crystal & system & method & remark & E(0/-1) − E$_V$, with E$_V$ of In$_{0.5}$Ga$_{0.5}$As [eV] \\
\hline
As dangling bond backed by one each of As, Ga and In, with an Cl atom added, near the interface of Al$_2$O$_3$ on As-terminated In$_{0.5}$Ga$_{0.5}$As(001) & 1.3 Å into the In0.5Ga0.5As from interface 2, the lower As-terminated (001) face of In0.5Ga0.5As against Al2O3 & HISS & one site in one model; a lower structure may be missing; the passivant also bonds to other atoms; the passivant doesn't stay bonded at the defect; the defect moves or rebonds away from this site; a nearby site is lower; a lower state of another sort isn't counted; the same calculation in HSE06 missed its lab check & 0.17 \\